First-principles data

We ran DFT-r2SCAN on RhV₃O₉ in C2/c, No. 15 and found that its r2SCAN Eg w/o SOC is 0.97 eV.